DFT results

Crystal & Symmetry & Method & Heavier-carrier mean m* from HSE06 [m_e] \\
\hline
CsSm$_5$Te$_8$ & #12 & DFT-HSE06 & 0.64 \\